Computed values

1. Bi2 Ge1 Se4 (R3m, rhombohedral): r2SCAN+rVV10 and r2SCAN elastic constant (C11) 85.5 GPa, elastic constant (C12) 26.7 GPa, elastic constant (C13) 20.7 GPa, elastic constant (C33) 36.4 GPa, elastic constant (C44) 23.0 GPa, elastic constant (C14) 11.4 GPa
2. MgGaON (Pca21): r2SCAN meta-GGA elastic constant (C11) 267 GPa, elastic constant (C12) 110 GPa, elastic constant (C13) 96.1 GPa, elastic constant (C22) 245 GPa, elastic constant (C23) 92.4 GPa, elastic constant (C33) 279 GPa
3. strontium calcium vanadium oxide SrCa3V4O12 (Pm, monoclinic): r2SCAN+U and HSE06 elastic constant (C46) -0.8 GPa
4. lanthanum zinc aluminum oxide LaZnAl11O19 (P6_3mc, hexagonal): r2SCAN meta-GGA elastic constant (C11) 419 GPa, elastic constant (C12) 167 GPa, elastic constant (C13) 105 GPa, elastic constant (C33) 329 GPa, elastic constant (C44) 111 GPa
5. Ag2CdSiSeS3 (Cm): r2SCAN meta-GGA elastic constant (C46) 0.1 GPa
6. Al1 B4 Bi1 Ga2 O12 (C2, monoclinic): r2SCAN meta-GGA elastic constant (C46) -10.4 GPa
7. cubic Mn-I boracite (Mn3B7O13I): r2SCAN+U and HSE06 elastic constant (C11) 315 GPa, elastic constant (C12) 82.2 GPa, elastic constant (C44) 75.5 GPa
8. zinc germanium phosphide (ZnGeP2) (P-4m2, tetragonal): r2SCAN meta-GGA elastic constant (C11) 169 GPa, elastic constant (C12) 25.7 GPa, elastic constant (C13) 59.3 GPa, elastic constant (C33) 138 GPa, elastic constant (C44) 69.5 GPa, elastic constant (C66) 37.5 GPa
9. Hf3SiO8 (P-43m): r2SCAN meta-GGA elastic constant (C11) 413 GPa, elastic constant (C12) 174 GPa, elastic constant (C44) 87.8 GPa
10. N2 O3 Ti3 (Cm, monoclinic): r2SCAN meta-GGA elastic constant (C11) 326 GPa, elastic constant (C12) 160 GPa, elastic constant (C13) 95.1 GPa, elastic constant (C22) 375 GPa, elastic constant (C23) 146 GPa, elastic constant (C33) 355 GPa
11. indium(III) telluride (In2Te3) (I4_1md, tetragonal): r2SCAN+rVV10 and r2SCAN elastic constant (C11) 38.1 GPa, elastic constant (C12) 9.9 GPa, elastic constant (C13) 5.8 GPa, elastic constant (C33) 23.1 GPa, elastic constant (C44) 10.3 GPa, elastic constant (C66) 1.6 GPa
12. barium tin oxide BaSn2O3 (C2, monoclinic): r2SCAN meta-GGA elastic constant (C44) 8.5 GPa, elastic constant (C55) 15.2 GPa, elastic constant (C66) 17.6 GPa, elastic constant (C15) -3.8 GPa, elastic constant (C25) 1.5 GPa, elastic constant (C35) -1.5 GPa
13. In2 Li2 S6 Si1 (Cc, monoclinic): r2SCAN meta-GGA elastic constant (C44) 17.2 GPa, elastic constant (C55) 20.8 GPa, elastic constant (C66) 19.7 GPa, elastic constant (C15) -5.2 GPa, elastic constant (C25) -0.9 GPa, elastic constant (C35) -3.2 GPa
14. Mg3 O12 Si4 (Cc, monoclinic): r2SCAN+rVV10 and r2SCAN elastic constant (C46) -4.1 GPa
15. P2Te2O9 (Cc): r2SCAN meta-GGA elastic constant (C46) 6.6 GPa
16. Y3FeAlS7 (P63): r2SCAN and HSE06 elastic constant (C11) 110 GPa, elastic constant (C12) 41.7 GPa, elastic constant (C13) 45.5 GPa, elastic constant (C33) 111 GPa, elastic constant (C44) 37.6 GPa
17. barium niobium fluoride Ba2NbF8 (Cm, monoclinic): r2SCAN and HSE06 elastic constant (C44) 34.4 GPa, elastic constant (C55) 35.4 GPa, elastic constant (C66) 37.3 GPa, elastic constant (C15) -8.8 GPa, elastic constant (C25) -2.4 GPa, elastic constant (C35) -6.8 GPa
18. Au2 Se4 Si1 Sr1 (I222, orthorhombic): r2SCAN+rVV10 and r2SCAN elastic constant (C11) 83.4 GPa, elastic constant (C12) 18.6 GPa, elastic constant (C13) 33.2 GPa, elastic constant (C22) 50.8 GPa, elastic constant (C23) 24.8 GPa, elastic constant (C33) 33.8 GPa
19. Ge1 Ni1 S1 (Pca2_1, orthorhombic): r2SCAN meta-GGA elastic constant (C11) 273 GPa, elastic constant (C12) 53.2 GPa, elastic constant (C13) 51.4 GPa, elastic constant (C22) 280 GPa, elastic constant (C23) 44.4 GPa, elastic constant (C33) 280 GPa
20. magnesium orthotellurate (Mg3TeO6) (R3, rhombohedral): r2SCAN meta-GGA elastic constant (C11) 287 GPa, elastic constant (C12) 107 GPa, elastic constant (C13) 79.4 GPa, elastic constant (C33) 263 GPa, elastic constant (C44) 81.9 GPa, elastic constant (C14) 13.1 GPa
21. zinc cobalt aluminum oxide ZnCoAl4O8 (F-43m, cubic): r2SCAN+U and HSE06 elastic constant (C11) 300 GPa, elastic constant (C12) 169 GPa, elastic constant (C44) 144 GPa
22. nickel rhodium niobium oxide NiRhNbO6 (P4_2nm, tetragonal): r2SCAN+U and HSE06 elastic constant (C11) 242 GPa, elastic constant (C12) 171 GPa, elastic constant (C13) 154 GPa, elastic constant (C33) 347 GPa, elastic constant (C44) 96.5 GPa, elastic constant (C66) 185 GPa
23. yttrium bismuth iron oxide YBiFe2O6 (R3, rhombohedral): r2SCAN+U and HSE06 elastic constant (C15) -1.0 GPa
24. NaInBr4 (P212121): r2SCAN+rVV10 and r2SCAN elastic constant (C44) 6.7 GPa, elastic constant (C55) 6.6 GPa, elastic constant (C66) 6.3 GPa
25. calcium sulfoaluminate (Ca4Al6O12(SO4)) (I-4, tetragonal): r2SCAN meta-GGA elastic constant (C16) -0.7 GPa
26. La6MnGe2S14 (P3): r2SCAN and PBEsol+U elastic constant (C15) -1.5 GPa
27. Mg1 Ni1 O9 Ti3 Zn1 (P3, trigonal): r2SCAN+U and HSE06 elastic constant (C15) -0.5 GPa
28. strontium scandium aluminum oxide Sr2ScAlO5 (Ima2, orthorhombic): r2SCAN meta-GGA elastic constant (C11) 188 GPa, elastic constant (C12) 70.7 GPa, elastic constant (C13) 58.8 GPa, elastic constant (C22) 239 GPa, elastic constant (C23) 86.0 GPa, elastic constant (C33) 248 GPa
29. ZnBeSe2 (Cm): r2SCAN meta-GGA elastic constant (C46) -2.9 GPa
30. bismuth iron aluminum oxide Bi2FeAlO6 (R3, rhombohedral): r2SCAN+U and HSE06 elastic constant (C11) 260 GPa, elastic constant (C12) 121 GPa, elastic constant (C13) 43.5 GPa, elastic constant (C33) 187 GPa, elastic constant (C44) 41.4 GPa, elastic constant (C14) 29.2 GPa
31. F1 Mg1 Mn5 O7 (R3m, rhombohedral): r2SCAN+U and HSE06 elastic constant (C11) 226 GPa, elastic constant (C12) 118 GPa, elastic constant (C13) 96.4 GPa, elastic constant (C33) 231 GPa, elastic constant (C44) 45.7 GPa, elastic constant (C14) 16.7 GPa
32. Na2S4O6·2H2O (C2, monoclinic): r2SCAN meta-GGA elastic constant (C11) 29.8 GPa, elastic constant (C12) 10.3 GPa, elastic constant (C13) 19.2 GPa, elastic constant (C22) 37.4 GPa, elastic constant (C23) 13.5 GPa, elastic constant (C33) 47.7 GPa